With r2SCAN, we obtain for LaAg2Zn (10-10) (space group R-3m, rhombohedral) (film thickness 7.9 Å) (remark: doubtful: the cells may differ in a second way, such as a distortion that only some of them made, so their differences needn't come from the stated change) a DOS near E_F (about ±0.2 eV) of 0.728 states/eV per atom. Calculations on TiNb7 (100) (space group I4/mmm, tetragonal) (film thickness 6.9 Å) with r2SCAN yield a DOS near E_F (about ±0.2 eV) of 1.349 states/eV per atom.